First-principles data

Ho2Ni12P7 (space group P-6); r²SCAN; shear modulus: 79.0 GPa; Young's modulus of elasticity: 208 GPa; Poisson's coefficient ν: 0.32; density: 8.16 g cm⁻³; bulk modulus B: 188 GPa; universal anisotropy index A^U: 0.02
C17H11LaO11 (space group No. 2); r2SCAN+rVV10; shear modulus: 11.7 GPa; Young's modulus of elasticity: 29.8 GPa; Poisson's coefficient ν: 0.27; density: 2.23 g cm⁻³; bulk modulus B: 16.3 GPa; universal anisotropy index A^U: 8.6
Hf3NiAl2N (space group Fd-3m); r²SCAN; shear modulus: 128 GPa; Young's modulus of elasticity: 308 GPa; Poisson's coefficient ν: 0.21; density: 10.5 g cm⁻³; bulk modulus B: 175 GPa; universal anisotropy index A^U: 0.00
Sr-La-Au-Sn compound SrLaAuSn (space group No. 216); r²SCAN; shear modulus: 24.9 GPa; Young's modulus of elasticity: 64.1 GPa; Poisson's coefficient ν: 0.29; density: 7.53 g cm⁻³; bulk modulus B: 50.6 GPa; universal anisotropy index A^U: 0.08
Y-Fe-Ga compound YFe4Ga8 (space group No. 139); r²SCAN; shear modulus: 58.1 GPa; Young's modulus of elasticity: 148 GPa; Poisson's coefficient ν: 0.27; density: 7.51 g cm⁻³; bulk modulus B: 107 GPa; universal anisotropy index A^U: 0.12
zirconium tin telluride (Zr6SnTe) (space group No. 200); r²SCAN; shear modulus: 36.6 GPa; Young's modulus of elasticity: 98.6 GPa; Poisson's coefficient ν: 0.35; density: 7.44 g cm⁻³; bulk modulus B: 107 GPa; universal anisotropy index A^U: 2.2
La-Mg-Ga compound La3Mg4Ga4 (space group No. 71); r²SCAN; shear modulus: 42.4 GPa; Young's modulus of elasticity: 102 GPa; Poisson's coefficient ν: 0.20; density: 4.95 g cm⁻³; bulk modulus B: 55.4 GPa; universal anisotropy index A^U: 0.34
lanthanum titanium rhodium arsenide (La2TiRh4As3) (space group No. 115); r²SCAN; shear modulus: 50.0 GPa; Young's modulus of elasticity: 134 GPa; Poisson's coefficient ν: 0.34; density: 8.63 g cm⁻³; bulk modulus B: 143 GPa; universal anisotropy index A^U: 0.38